At the HSE06 level, monoclinic CdHg2SeTe2 [C2] shows a calculated E_gap of 1.9 eV.
According to RS-DDH, Pb at the Al position (4-fold site) in orthorhombic Ca2Al2O5 (dicalcium aluminate) [Fmmm] (1 out of 8) has a calculated largest eigenvalue gap in the neighborhood of the Fermi level of 2.899 eV, a calculated E_gap (HOMO-LUMO) of 2.584 eV, a net spin magnetisation per cell of 1 μB and a highest spin magnetic moment among all atomic sites of 0.230 μB.
According to SOGGA11, a neutral Br monovacancy in orthorhombic BrCl (bromine monochloride) [Cmcm] (32-atom host supercell) (remark: doubtful: the moment doesn't fit the electron count, so bands are partly filled on this k-mesh) has a net spin magnetisation per cell of 0.741 μB and a highest spin magnetic moment among all atomic sites of 0.085 μB.
At the MVS level, a (100) thin film of La3B2N4 (~7 Å thick) shows a DOS within ~0.2 eV of E_F of 0.303 states/eV per atom.
At the PBEsol level, the (100) facet of tetragonal AgCuTl2Cl6 [I4/mmm] (10.3 Å slab) shows a calculated E_gap of 0.0 eV.
According to r2SCAN, a (10-10) thin film of LiTl2TiCl6 (slab thickness of about 12 Å, indexed in the ordered cell, Cl atoms nearest the surface replaced with Br) has a highest spin magnetic moment among all atomic sites of 0.848 μB.
At the BEEF-vdW level, monoclinic Pt2CoNi4Al7 [Pm] shows a formation energy per atom of -0.7 eV/atom.
At the optPBE-vdW level, the (11-20) facet of hexagonal Zr2PtPdGa2 [P-6m2] (8.9 Å slab) (remark: doubtful: it includes the strain energy of another functional's geometry) shows a surface energy σ of 1.8 J/m2.
According to r2SCAN+SOC, Fe2P-type Pt2Ge [P-62m] has a formation energy per atom of -0.3 eV/atom.
According to LDA, the (100) facet of orthorhombic MgYAl4 [Immm] (11.2 Å slab) has a vacuum work function of 4.2 eV.
At the r2SCAN+D3(BJ)-ATM+SOC level, Ga at the Ir position (site 1 of 2) in orthorhombic NbIr [Pmma] (1 out of 12) (remark: doubtful: it includes the strain energy of another functional's geometry) shows a substitutional energy of 0.4 eV.
According to vdW-DF-cx, a neutral Sr-on-Mg antisite (next to 8 Mg and 2 Pt) in SrMg11Pt [P-1] (26-atom cell, from the pure elements) (remark: doubtful: it includes the strain energy of another functional's geometry) has a defect formation energy of 1.2 eV.
At the PBEsol+SOC level, Nb at the In position in tetragonal CdIn2O4 (cadmium indate) [I4_1/amd] (1 out of 8) (remark: doubtful: the moment doesn't fit the electron count, so bands are partly filled on this k-mesh) shows a net spin magnetisation per cell of 0.773 μB, a highest spin magnetic moment among all atomic sites of 0.521 μB and a maximum absolute local orbital moment of 0.052 μB.
According to HISS, a neutral Ru-on-Si antisite (site 1 of 2) in RuCoNi2Si8 [I4/mmm] (24-atom cell) has a DOS within ~0.4 eV of E_F of 0.198 states/eV per atom.
According to mBEEF, Be at the Si position in cubic Fe3Si (triiron silicide) [Fm-3m] (1 out of 8) has a DOS within ~0.4 eV of E_F of 0.780 states/eV per atom, a spin polarization near E_F of -38.59 % and a highest spin magnetic moment among all atomic sites of 2.526 μB.
At the rMS-RPBEl level, a sheet of orthorhombic CuGeO3 [Pmma] (1 layer) (remark: not the ground state) shows a magnetic moment of 0.2 Bohr magnetons per atom.
According to PBEsol, the (11-20) facet of hexagonal NaFeH3 [P6_3/mmc] (5.0 Å slab) has a vacuum work function of 3.0 eV.
According to HSE06, W at the Ta position (next to 2 Nb, 8 Ta and 4 V) in monoclinic Ta3NbV [C2/m] (8.33% W doping) (remark: doubtful: the k-mesh, or the interpolation on it, may be too coarse) has a DOS within ~0.4 eV of E_F of 0.992 states/eV per atom.
According to PBEsol, the (010) surface of AuAgSn2 [P21/m] (6.5 Å film) has a calculated E_gap of 0.0 eV.
According to PET-OMat-S (machine-learned potential), the (001) surface of NiCuTe [P4/nmm] (11.5 Å film) has a surface energy σ of 0.4 J/m2.
At the HSE06 level, the (010) facet of imiterite (Ag2HgS2) [P2_1/c] (7.9 Å slab) shows a calculated E_gap of 1.7 eV.
At the rVV10 level, the (10-10) facet of hexagonal CaMg6Y2 [P6/mmm] (15.6 Å slab) (remark: doubtful: it includes the strain energy of another functional's geometry) shows a surface energy σ of 0.9 J/m2.
At the r2SCAN level, Bi substituting for Sn (site 2 of 4) in TaSn4S6Se4 [P3m1] (1 in 12) shows a DOS within ~0.4 eV of E_F of 0.208 states/eV per atom.
According to r2SCAN, the (110) surface of Hf2TiNi [P4/mmm] (8.8 Å film) has a surface energy σ of 1.8 J/m2.